Formula; Case; Method; Ba 6s character of the orbital vacated on vertical ionization [%]; Fraction of the orbital vacated by vertical ionization not spanned by the occupied free-atom shells [%]; r_rms of the orbital vacated on vertical ionisation [Å]
gaseous Ba(OH); name: hydroxobarium; ωB97M-V//ωB97X-D3(BJ); 90; 10; 2.8